Computed values

Crystal  Symmetry  Functional  Phonon-limited resistivity at 300 K [μΩ cm]
Y₂BiSb  R-3m  PBEsol + spin-orbit coupling  22.0